DFT results

According to ωB97M-V//ωB97X-D3(BJ), the product adduct in the gas-phase ligand-exchange reaction of TaHF<sub>4</sub> with SiH<sub>4</sub> to give TaH<sub>2</sub>F<sub>3</sub> and SiH<sub>3</sub>F (in the singlet electronic state) (remark: not checked against measurements) has a H(298 K) − ΣH(free reactants, 298 K) of 29.4 kJ/mol.

According to ωB97M-V//ωB97X-D3(BJ), an intermediate of the gas-phase oxidative addition Rh(EtCp) + SiH2Cl2 → RhH(SiHCl2)(EtCp) (triplet state, old and new bonds both present) (remark: not checked against measurements) has a H(298 K) − ΣH(free reactants, 298 K) of -123.6 kJ/mol.

According to r²SCAN-D4//ωB97X-D3(BJ), the reactant complex of the gas-phase protolysis SnCl2 + CH3SH → Sn(CH3S)Cl + HCl (singlet) (remark: not checked against measurements) has a H(298 K) − ΣH(free reactants, 298 K) of -69.2 kJ/mol.

According to r²SCAN-D4//ωB97X-D3(BJ), the reactant complex (RC) for the ligand-exchange reaction AlH(CH<sub>3</sub>)<sub>2</sub> + SiCl(CH<sub>3</sub>)<sub>3</sub> → AlH(CH<sub>3</sub>)Cl + Si(CH<sub>3</sub>)<sub>4</sub> in the gas phase (in the singlet electronic state) (remark: not checked against measurements) has a H(298 K) − ΣH(free reactants, 298 K) of -41.8 kJ/mol.

According to PBE0-D3(BJ)//ωB97X-D3(BJ), the product complex of the gas-phase ligand exchange Nb((CH3)3CN)(N(CH3)2)3 + Al(CH3)2Cl → Nb((CH3)3CN)(N(CH3)2)2Cl + Al(N(CH3)2)(CH3)2 (in the singlet electronic state) (remark: not checked against measurements) has a H(298 K) − ΣH(free reactants, 298 K) of -194.2 kJ/mol.

At the PW6B95-D3(BJ)//ωB97X-D3(BJ) level, the reactant complex of the gas-phase reaction MoCp2 + Si(OH)(CH3)(OSiH3)2 → MoH(OSi(CH3)(OSiH3)2)Cp2 (triplet; second reactant: a molecular model of a silanol beside a methyl; surface modeled: a low-k organosilicate) (remark: not checked against measurements) shows a H(298 K) − ΣH(free reactants, 298 K) of -44.4 kJ/mol.

At the ωB97M-V//ωB97X-D3(BJ) level, the reactant complex of the gas-phase protolysis Sc(MeCp)3 + HCOOH → Sc(HCOO)(MeCp)2 + MeCpH (singlet; MeCpH: 1-methylcyclopentadiene) (remark: not checked against measurements) shows a H(298 K) − ΣH(free reactants, 298 K) of -59.3 kJ/mol.

According to ωB97M-V//ωB97X-D3(BJ), the product complex of the gas-phase silylation InCl3 + Si2Cl6 → In(SiCl3)Cl2 + SiCl4 (singlet) (remark: not checked against measurements) has a H(298 K) − ΣH(free reactants, 298 K) of -57.2 kJ/mol.

At the PBE0-D3(BJ)//ωB97X-D3(BJ) (ωB97X-V for some structures) level, the gas-phase adduct of ReCl<sub>5</sub> with SiH<sub>2</sub>Cl<sub>2</sub> preceding the silylation step that forms Re(SiHCl<sub>2</sub>)Cl<sub>4</sub> and HCl (triplet multiplicity) (remark: not checked against measurements; strong spin-orbit coupling is left out) shows a H(298 K) − ΣH(free reactants, 298 K) of -14.4 kJ/mol.

According to PW6B95-D3(BJ)//ωB97X-D3(BJ), the product complex of the gas-phase abstraction NbH3Cp2 + Cl → NbH2Cp2 + HCl (doublet) (remark: not checked against measurements) has a H(298 K) − ΣH(free reactants, 298 K) of -207.3 kJ/mol.

According to r²SCAN-D4//ωB97X-D3(BJ), the reactant complex (RC) for the ligand-exchange reaction TaH<sub>3</sub>F<sub>2</sub> + BH<sub>3</sub> → TaH<sub>4</sub>F + BH<sub>2</sub>F in the gas phase (in the singlet electronic state) (remark: not checked against measurements) has a H(298 K) − ΣH(free reactants, 298 K) of -202.7 kJ/mol.

According to PW6B95-D3(BJ)//ωB97X-D3(BJ), the reactant-side complex (gas-phase protolysis, Ga(CH<sub>3</sub>)<sub>2</sub>(NH<sub>2</sub>) + NH<sub>3</sub> → Ga(CH<sub>3</sub>)(NH<sub>2</sub>)<sub>2</sub> + CH<sub>4</sub>) (in the singlet electronic state) (remark: not checked against measurements) has a H(298 K) − ΣH(free reactants, 298 K) of -53.8 kJ/mol.